First-principles data

Task: estimate the DFT (r2SCAN) result for AuPd2Ti (P4/mmm).
Answer: electrons per atom (filled shells, Ti 3d) 2.7, band centre from the Fermi level (filled shells, Ti 3d) -2.58 eV, electrons per atom (filled shells, Pd 4d) 9.3, band centre from the Fermi level (filled shells, Pd 4d) -3.47 eV, electrons per atom (filled shells, Au 5d) 9.7 and band centre from the Fermi level (filled shells, Au 5d) -4.70 eV

Q: What does DFT (r2SCAN) give for VRaN2 (Cmce)?
A: The electrons per atom (filled shells, V 3d) is 3.3, the band centre from the valence band top (filled shells, V 3d) is -3.77 eV, the electrons per atom (filled shells, N 2p) is 4.2 and the band centre from the valence band top (filled shells, N 2p) is -4.15 eV.